First-principles data

reactant complex of the gas-phase oxidative addition RhCp + CH4 → RhH(CH3)Cp, triplet
functional: ωB97X-D3(BJ)
C–H distance (bond broken in the reaction): 1.12 angstrom
carbon-hydrogen bond order from Mayer analysis for the bond that the reaction breaks: 0.89
rhodium–carbon distance for the bond that the reaction forms: 2.43 angstrom
Mayer bond order of the Rh–C bond formed in the reaction: 0.24
rhodium–hydrogen distance for the bond that the reaction forms: 2.07 angstrom
Mayer bond order of the Rh–H bond formed in the reaction: 0.12